Simulation summary

NiAl (space group Pm-3m), free-standing 1.29 nm thick (100) film, 9 atomic layers, both faces Al-terminated, with 6.1 N atoms/nm² adsorbed in an ordered layer on the top face, 300 K, current along [011] | r²SCAN (remark: not checked against measurements) | ballistic Landauer conductance per unit width at μ − E$_{F}$ = -0.2 eV: 14.2 G₀/nm | ballistic Landauer conductance per unit width at μ − E$_{F}$ = -0.1 eV: 14.1 G₀/nm | ballistic Landauer conductance per unit width at μ − E$_{F}$ = +0.1 eV: 14.4 G₀/nm | ballistic Landauer conductance per unit width at μ − E$_{F}$ = +0.2 eV: 14.4 G₀/nm
ordered Hf$_{0.5}$Zr$_{0.5}$O$_{2}$ (space group P2$_{1}$), fluorine in an interstitial position, ordered alloy | HSE (remark: a lower state may be missing; this method missed its lab check) | lowest value of q among the stable charge states: -1 e
hydrogen-terminated Si(001)-2×1 surface with SB steps in the non-rebonded configuration, reaction H* + H* → H2(g) (recombinative desorption) at two neighbouring atoms of a step's edge (Si-H and Ge-H), slab model with a 4.73 nm² lateral cell | transition-state theory on HSE06-D3(BJ)//r2SCAN+rVV10 with a ωB97M-V cluster correction (remark: r2SCAN+rVV10 missed its lab check on barriers; a spin crossing wasn't calculated; a state with two lone dangling bonds may have a lower, spin-polarized form) | log10 k (k in s⁻¹) at 400 °C: -4.4 | log10 k (k in s⁻¹) at 600 °C: -0.1 | log10 k (k in s⁻¹) at 800 °C: 2.6 | log10 k (k in s⁻¹) at 1000 °C: 4.5
α-cristobalite SiO$_{2}$(101) terminated by 4.9 non-geminal single silanol groups per nm², reaction O-H* + SiMe3(OEt) → O-SiMe3* + EtOH (first ligand exchange), slab model with a 1.63 nm² lateral cell | ωB97M-V//r2SCAN+rVV10 with a CCSD(T) cluster correction (remark: r2SCAN+rVV10 missed its lab check on barriers) | transition-state energy relative to the adsorbed state: 1.30 eV | E$_{TS}$ relative to separated reactants: 0.42 eV | activation energy of the reverse reaction starting from the adsorbed products: 1.76 eV | overall reaction barrier, maximum energy rise from any state to a subsequent state, including product desorption: 1.30 eV
anatase TiO$_{2}$, titanium-site vacancy neighboring a fluorine-on-oxygen substitution, charge -3, atom: O with 2 Ti at 1.80 to 1.84 Å, 2.0 Å from the defect | r²SCAN | QTAIM atomic charge of O in the ground state: -0.99 e | change in O Bader charge relative to the perfect crystal: 0.17 e
BH* + * → B* + H* on Ni(111), with * a surface site | r2SCAN+rVV10//rev-vdW-DF2 (remark: not checked against measurements) | reaction energy with each species adsorbed separately: 0.30 eV
the gas-phase dissociative ionization e⁻ + GeH2(PMe3) → GeH2⁺ (as loosely held pieces) + PMe3 + 2 e⁻ | CCSD(T)//ωB97X-D3(BJ) (remark: not checked against measurements) | thermodynamic threshold energy at 0 K: 10.32 eV
formation of trigonal bipyramidal [Hf(OH)$_{4}$(H$_{2}$O)] (singlet) from distorted octahedral [Hf(OH)$_{4}$(H$_{2}$O)$_{2}$] (singlet) in water, balancing H2O in the liquid state | r2SCAN-D4/SMD//B3LYP-D4 with no outer waters (remark: not checked against measurements) | standard Gibbs energy change at 25 °C: 11.2 kJ/mol